PBE run on AlGaAs2 (space group Cm), Cm order with 50% unlike pairs (remark: doubtful: it includes the strain energy of another functional's geometry) finished: energy relative to the Cm order with 44% unlike pairs = 0.191 meV/atom